compound	case	method	remark	result
clean (110) surface of tungsten	reaction Hf(OtBu)4 → C16H35HfO4* + H* (by C-H scission; Hf(OtBu)4 = tetrakis(tert-butoxo)hafnium) at a full inhibitor layer of bis(dimethylamino)dimethylsilane (bound by SiMe2(NMe2)2 → SiC4H12N* + C2H6N*; 1.3 per nm²), less one molecule per cell,, 1.48 nm² cell, gas at 10 Pa	transition-state theory on rev-vdW-DF2//r2SCAN+rVV10	not checked against measurements; assumes that the H is carried off; crowded by its periodic images; with estimated vibrations	log10 of the net turnover frequency in s⁻¹ at 150 °C, neglecting competing reactions -5.9; log10 of the net turnover frequency in s⁻¹ at 250 °C, neglecting competing reactions -6.2; log10 of the net turnover frequency in s⁻¹ at 350 °C, neglecting competing reactions -6.3
H-covered Si(001)-2×1	reaction SiHSiH3(g) + H* → SiH2(SiH3)* (insertion in a surface bond) at a surface Ge atom next to Ge, 2.36 nm² cell	r2SCAN+rVV10	-	formed Si-Ge bond length in the final state (FS) 2.38 angstrom; formed Si-H bond length in the final state (FS) 1.49 angstrom
fluorinated rutile SnO2(110) surface (4.7 terminal F/nm², 4.7 bridging F/nm²)	surface F atom (bonded to 2 Sn; 0.8 Å below the surface's top heavy atom; one of 6 alike)	r2SCAN ΔSCF on r2SCAN+rVV10 geometries	its lab check passed, but had no case like this	F 1s core ionization energy (vacuum-level reference, calibrated using one measured peak) 693.46 eV
orthorhombic Pca21 HfO2 in which Ce occupies 12.5% of the cation sites as a cluster of neighbouring dopants	stress-free, Hf28Ce4O64 cell, uniform polarization reversal with oxygen crossing the cation planes, through Pbcm	r2SCAN+rVV10	not checked against measurements	polarization switching barrier 162.0 meV per formula unit; energy of the switched state relative to the initial state, with the dopant sites unchanged 0.0 meV per formula unit; Ps along c (ΔP/2) 71.5 μC/cm2
tetragonal (P42/nmc) HfO2 with Si on 18.8% of the cation sites	stress-free, one quasi-random Hf26Si6O64 cell	r2SCAN+rVV10	the tetragonal cell is distorted, and is tetragonal only on average	crystallographic density 9.358 g/cc; effective polar phonon frequency 289 cm^-1
4H-carborundum	Ir_Si defect, on the hexagonal site of Si, net spin 0 μB at charge +1 and 1 μB at charge 0	HSE06 hybrid DFT	such values missed their lab check	full width at half maximum of the emission band at 0 K for electron capture at charge +1 0.36 eV; PL FWHM (0 K, hole capture, initial charge 0) 0.36 eV
perovskite SrTiO3 with 3 La for Sr and 3 Al for Ti in 8 formula units	one quasi-random cell, stress-free, space group P1, pseudocubic axes a ≤ b ≤ c	r2SCAN+rVV10	not checked against measurements; omits the quantum motion that keeps real SrTiO3 non-polar; includes local shifts around the defects	mean Ti polar displacement along the a axis 0.003 angstrom; site-averaged Ti polar displacement δb 0.005 angstrom; mean Ti polar displacement ⟨uc⟩ 0.021 angstrom; point-charge polarization with formal ionic charges 0.4 μC/cm2
O in place of one Ni atom 4.2 Å below the Al/Ni-terminated NiAl(110) surface	O relaxes off the site	BEEF-vdW on rescaled rev-vdW-DF2 geometries	the same calculation in rev-vdW-DF2 missed its lab check on pure metals	E_sub (O vs. H2O(g) − H2(g), Ni vs. FM solid Ni) 1.48 eV
the second intermediate in the aqueous cleavage of the Si-N bond of Si(NH2)2(OH)-NH2 (a cluster model of silicon nitride) by HF2⁻	3 further explicit waters, etchant at 1 mol/L, associative path; at this point: adduct	ωB97M-V/SMD//B3LYP-D4	-	Wiberg bond index of the Si–N bond to the leaving group 0.42; q_IAO(central Si) 1.81 e; partial charge on the leaving nitrogen from intrinsic atomic orbital analysis -0.78 e; Wiberg bond order (WBO) of the new silicon–fluorine bond 0.49
Si(111), with one H on each top Si atom	O atom (in Cl2HMoO2; bonded to Mo) of reacted MoO2Cl2 (split into Cl2MoO (on H and Si) and O (on Si)), coverage 0.87 per nm²	r2SCAN ΔSCF on r2SCAN+rVV10 geometries	not checked against measurements; other products may be lower; less sure, as electrons probably drifted into a level that the hole pulls down	O 1s BE shift (reference: O attached to Mo in MoO2Cl2 vapor) -2.70 eV; O 1s final-state shift (screening part only) vs. Mo-bonded O in MoO2Cl2(g) -2.02 eV
NbOI2-type NbOCl2 monolayer	at +2% strain along the metal-oxygen chain axis with the other axis held, in a form with no polar shift, on the polar form's lattice	DFT (PBEsol)	not checked against measurements	relative energy vs. the polar state 153.89 meV per 8-atom cell
Si-H/NH-terminated β-Si3N4(0001) (6.0 and 6.0 nm⁻², respectively)	reaction N-H* + RuO4 → N-RuO3(OH)*, 1.50 nm² cell, gas at 10 Pa	transition-state theory on optB88-vdW//r2SCAN+rVV10	r2SCAN+rVV10 missed its lab check on sticking probabilities; an electron probably moves on adsorption; the product can fall back, so it assumes a further step that takes 1 s; with estimated vibrations	log10 of the net turnover frequency in s⁻¹ at 150 °C, neglecting competing reactions -22.8; log10 of the net turnover frequency in s⁻¹ at 250 °C, neglecting competing reactions -20.7; log10 of the net turnover frequency in s⁻¹ at 350 °C, neglecting competing reactions -19.2; log10 of the net turnover frequency in s⁻¹ at 450 °C, neglecting competing reactions -18.2
indium gallium oxide (amorphous, 3 In per 1 Ga)	O atom (bonded to 4 In; 2.87 Å from the defect) at an O vacancy (charge 0; the missing O was bonded to 4 In; nearest metals In at 1.8 Å, In at 2.2 Å, In at 2.3 Å, In at 2.4 Å and Ga at 3.6 Å)	r2SCAN meta-GGA	not checked against measurements; a learned potential made the glass; with the core hole its sign may differ	O 1s binding energy shift in the initial-state approximation, relative to the O mean in the pristine film 0.32 eV; change in the atom's initial-state O 1s binding energy on introducing the defect 0.15 eV
isolated neutral Si–Ge diatomic system	lowest electronic state found, head-on collision, by centre-of-mass energy	scalar-relativistic PBE0	not checked against measurements	r_min(E = 1000 eV) 0.4793 angstrom; r_min(E = 3000 eV) 0.3183 angstrom
F impurity at the Σ9 (221)[1-10] symmetric tilt grain boundary in face-centered cubic Rh	one solute atom per 0.87 nm²	r2SCAN meta-GGA	this method missed its lab check	E_seg at the most favorable segregation site, relative to a substitutional site in bulk Rh (negative if bound) -1.23 eV
gaseous Si(SiH3)F3⁻	doublet, anion of: trifluoro(silyl)silane	ωB97X-D3(BJ)	the ion is at best metastable	charge of the central silicon atom in the Hirshfeld scheme 0.21 e; summed Hirshfeld charge of the atoms in the silyl ligand -0.40 e; minimum Hirshfeld charge on a single F atom -0.29 e; max. Hirshfeld charge on one F atom -0.26 e; Hirshfeld spin population on the central Si atom 0.42; Hirshfeld spin population of the silyl group 0.48